First-principles data

With HSE06 hybrid DFT, we obtain for Ba5(S3)(HF2)2F6 in No. 1 a theoretical least direct gap of 2.98 eV.

Calculations on RbAuS in No. 63 with HSE06 hybrid DFT yield a theoretical least direct gap of 3.14 eV.

Calculations on Li8ZrO6 in No. 148 with HSE06 hybrid DFT yield a theoretical least direct gap of 6.89 eV.

Calculations on BeMnCl4 in No. 82 with r2SCAN+U+rVV10 yield a theoretical least direct gap of 5.03 eV.

With HSE06 hybrid DFT, we obtain for LaMgFeH5 in No. 44 a theoretical least direct gap of 1.27 eV.

Calculations on Cs3Cu3Sb2 in No. 166 with HSEsol yield a theoretical least direct gap of 1.88 eV, a density of 5.11 g/cm³ and an energy above competing phases of 30 meV/atom.

With HSE06 hybrid DFT, we obtain for MgBe2H6 in No. 15 a theoretical least direct gap of 6.10 eV.

With DFT (PBE), we obtain for K2Pb2Si2O7 in No. 147 a theoretical least direct gap of 3.30 eV.

Calculations on Cs2BaSrI6 in No. 11 with HSE06 hybrid DFT yield a theoretical least direct gap of 4.48 eV.

With r2SCAN0, we obtain for Fr2NaLaCl6 in Fm-3m a theoretical least direct gap of 7.51 eV, a density of 4.04 g/cm³ and an energy above competing phases of -18 meV/atom.

With HSE06 hybrid DFT, we obtain for CaSO4 in No. 187 a theoretical least direct gap of 5.14 eV.

With HSE06 hybrid DFT, we obtain for RbBiF6 in No. 148 a theoretical least direct gap of 5.40 eV.